Calculated properties

When a Zn atom (with a share of the trapped electrons; neighbours O at 2.03, 2.03 and 2.30 Å; nearest metal Ga at 2.55 Å; 5.51 Å from the defect) at interstitial H (charge -1; as a hydroxyl; nearest metals Zn at 2.5 Å, Zn at 2.5 Å, Ga at 2.7 Å, In at 2.9 Å and Ga at 3.0 Å) in glassy InGaZnO₄ is calculated with r²SCAN ΔSCF (remark: not checked against measurements; a learned potential made the glass; it may ionize in a larger cell; metals trap two of the electrons, and in HSE06 such forms are almost never as stable as charge +1; without the cell's charged background, about 0.2 eV higher per unit of positive charge), the Zn 2p BE shift vs. mean Zn BE of the defect-free film is -0.27 eV.